formula; symmetry; functional; lattice thermal conductivity along the a axis at room temperature from the Boltzmann transport equation with r2SCAN [W/m·K]; lattice contribution to the thermal conductivity along b at room temperature (Boltzmann transport, r2SCAN meta-GGA) [W/m·K]; lattice thermal conductivity κL in the c direction at room temperature from the phonon BTE with the r2SCAN functional [W/m·K]; mean free path above which phonons carry half of the heat at room temperature (Boltzmann transport, r²SCAN) [nm]; isotropic average of the lattice thermal conductivity tensor at room temperature without isotopic disorder (phonon Boltzmann equation, r2SCAN meta-GGA) [W/m·K]; four-phonon scattering rate of heat-carrying phonons normalized to their total rate at room temperature (Boltzmann equation, r2SCAN functional) [%]; experimental value
ZnPt2O5; Pmn21; r2SCAN; 60.08; 11.28; 25.15; 72.2; 33.85; 8.4; -
Sn1 Te1; R3m, no. 160; r2SCAN; 1.94; 1.94; 1.61; 5.5; 1.85; 24.2; Sn1 Te1 (Fm-3m): thermal conductivity = 9.1 W/(m K) (300 K)
Cu2 S1 Se3 Si1 Zn1; Cm, no. 8; r2SCAN; 5.29; 5.22; 5.22; 163.9; 5.33; 11.3; -
Be1 S1; P63mc, no. 186; r2SCAN; 116.90; 116.90; 93.69; 155.0; 116.75; 4.2; -